Boltzmann equation in PET-MAD, on a structure that the potential relaxed and DFT didn't gives fluorite-type LaH2 [No. 225] (temperature: 300) a mean width of the phonons, as a share of their frequency, at 300 K by the Boltzmann equation in a learned potential of 3.60 %, a share of the lattice thermal conductivity that is tunnelling between modes at 300 K by the Boltzmann equation in a learned potential of 1.00 %, a share of the heat-carrying phonons' scattering that is by four-phonon collisions at 300 K by the Boltzmann equation in a learned potential of 9.0 % and a free path beyond which half of the heat is carried at 300 K by the Boltzmann equation in a learned potential of 75.1 nm. Boltzmann equation in PET-OMat, on a structure that the potential relaxed and DFT didn't predicts that Ti2Co3CuGa2 [No. 132] (temperature: 300) has a mean width of the phonons, as a share of their frequency, at 300 K by the Boltzmann equation in a learned potential of 0.83 %, a share of the lattice thermal conductivity that is tunnelling between modes at 300 K by the Boltzmann equation in a learned potential of 4.15 %, a share of the heat-carrying phonons' scattering that is by four-phonon collisions at 300 K by the Boltzmann equation in a learned potential of 7.9 % and a free path beyond which half of the heat is carried at 300 K by the Boltzmann equation in a learned potential of 20.0 nm.